| compound | system | method | remark | result |
|---|---|---|---|---|
| amorphous In-Ga-Zn oxide (In:Ga:Zn = 1:3:2) | Zn atom (bonded to 4 O at 1.94 to 2.06 Å), defect-free, quenched sample 1 | HSE06 on r²SCAN geometries | such values missed their lab check; a learned potential made the glass | QCC C_Q for Zn-67 19.5 MHz |
| amorphous InGaZnO₄ (a-InGaZnO₄) | Zn atom (bonded to 4 O; 2.97 Å from the defect) at an O vacancy (charge +2; the missing O was bonded to 1 Ga and 2 Zn; nearest metals Zn at 2.3 Å, Zn at 3.0 Å, Ga at 3.4 Å, Zn at 3.5 Å and Ga at 3.6 Å) | LAK on r²SCAN geometries | such values missed their lab check; a learned potential made the glass; includes a lasting rearrangement of the glass | QCC C_Q for Zn-67 33.6 MHz |
| amorphous In-Ga-Zn-O (In:Ga:Zn = 3:1:2) | Zn atom (bonded to 4 O at 1.97 to 2.06 Å), no defects, quench #5 | LAK on r²SCAN geometries | such values missed their lab check; a learned potential made the glass; the sign means little, as η is near 1 | QCC C_Q for Zn-67 15.6 MHz |
| amorphous In-Ga-Zn-O (In:Ga:Zn = 5:1:6) | Zn atom (bonded to 5 O at 1.95 to 2.30 Å), no defects, quench #2 | LAK on r²SCAN geometries | such values missed their lab check; a learned potential made the glass | QCC C_Q for Zn-67 -14.9 MHz |
| amorphous In-Zn mixed oxide with a molar In-to-Zn ratio of 1:1 | Zn atom (bonded to 5 O at 2.06 to 2.22 Å), no defects, quench #2 | DFT-r2SCAN | such values missed their lab check; a learned potential made the glass | QCC C_Q for Zn-67 23.5 MHz; quadrupolar asymmetry 0.44 |
| amorphous In-Ga-Zn oxide (In:Ga:Zn = 1:2:1) | Zn atom (bonded to 5 O; 2.41 Å from the defect) at interstitial H (charge -1; as a hydroxyl; nearest metals Zn at 2.3 Å, Zn at 2.4 Å, Ga at 2.5 Å, In at 2.7 Å and In at 3.0 Å) | LAK on r²SCAN geometries | such values missed their lab check; a learned potential made the glass; metals trap two of the electrons, and in HSE06 such forms are almost never as stable as charge +1 | QCC C_Q for Zn-67 17.2 MHz |
| amorphous In-Ga-Zn oxide (In:Ga:Zn = 1:1:2) | Zn atom (bonded to 4 O at 1.93 to 2.06 Å), defect-free, quenched sample 5 | LAK on r²SCAN geometries | such values missed their lab check; a learned potential made the glass | QCC C_Q for Zn-67 17.2 MHz |
| amorphous Ga-Zn oxide (Ga:Zn = 1:2) | Zn atom (with a share of the trapped electrons; neighbours O at 1.96 and 2.01 Å; nearest metal Zn at 2.45 Å; 1.54 Å from the defect) at an O vacancy holding one H (charge -1; as H on metal; the missing O was bonded to 1 Ga and 3 Zn; nearest metals Zn at 1.5 Å, Zn at 1.6 Å, Zn at 1.8 Å, Zn at 2.0 Å and Zn at 3.3 Å) | HSE06 on r²SCAN geometries | such values missed their lab check; a learned potential made the glass; metals trap two of the electrons, and in HSE06 such forms are almost never as stable as charge +1 | QCC C_Q for Zn-67 44.8 MHz; quadrupolar asymmetry 0.30 |
| amorphous In-Zn oxide (In:Zn = 1:5) | Zn atom (bonded to 4 O; 3.83 Å from the defect) at an O vacancy (charge 0; the missing O was bonded to 4 Zn; nearest metals Zn at 1.4 Å, Zn at 1.7 Å, Zn at 2.1 Å, Zn at 2.5 Å and Zn at 3.6 Å) | LAK on r²SCAN geometries | such values missed their lab check; a learned potential made the glass; the sign means little, as η is near 1 | QCC C_Q for Zn-67 20.8 MHz |
| amorphous Ga-Zn mixed oxide with a molar Ga-to-Zn ratio of 1:1 | Zn atom (bonded to 3 O; to 4 O without the defect; 2.50 Å from the defect) at an O vacancy (charge 0; the missing O was bonded to 1 Ga and 3 Zn; nearest metals Ga at 1.6 Å, Zn at 1.8 Å, Zn at 2.5 Å, Zn at 2.7 Å and Ga at 3.6 Å) | LAK on r²SCAN geometries | such values missed their lab check; a learned potential made the glass | QCC C_Q for Zn-67 46.8 MHz |
| amorphous In-Zn mixed oxide with a molar In-to-Zn ratio of 1:3 | Zn atom (bonded to 5 O; to 4 O without the defect; 2.34 Å from the defect) at interstitial H (charge +1; as a hydroxyl; nearest metals Zn at 2.3 Å, In at 2.5 Å, Zn at 2.7 Å, Zn at 2.7 Å and Zn at 2.8 Å) | HSE06 on r²SCAN geometries | such values missed their lab check; a learned potential made the glass; includes a lasting rearrangement of the glass | QCC C_Q for Zn-67 -12.6 MHz |
| amorphous In-Zn mixed oxide with a molar In-to-Zn ratio of 1:2 | Zn atom (bonded to 5 O; 2.87 Å from the defect) at an O vacancy holding one H (charge +1; as H on metal; the missing O was bonded to 4 In; nearest metals In at 1.9 Å, In at 2.2 Å, In at 2.5 Å, Zn at 2.9 Å and In at 2.9 Å) | DFT-r2SCAN | such values missed their lab check; a learned potential made the glass | QCC C_Q for Zn-67 12.8 MHz; quadrupolar asymmetry 0.58 |